{"formula": "ScBrI2", "sg": "No. 8", "xc": "BEEF-vdW", "remark": "doubtful", "hole effective mass m_h* harmonically averaged over directions [mₑ]": 2.216}
{"formula": "AcScTeO6", "sg": "P312", "xc": "r2SCAN", "hole effective mass m_h* harmonically averaged over directions [mₑ]": 1.651}
{"formula": "InAl3Sb2As2", "sg": "No. 160", "xc": "r2SCAN", "hole effective mass m_h* harmonically averaged over directions [mₑ]": 0.179}
{"formula": "Cs2LiSb", "sg": "No. 216", "xc": "PBEsol", "hole effective mass m_h* harmonically averaged over directions [mₑ]": 0.698}